Calculated properties

cubic ZrMn4Al in No. 216 | DFT-r2SCAN | largest on-site spin moment (sphere-integrated): 2.87 μB | stabilization energy of the best altermagnetic state over the best competing magnetic state: -67 meV per magnetic atom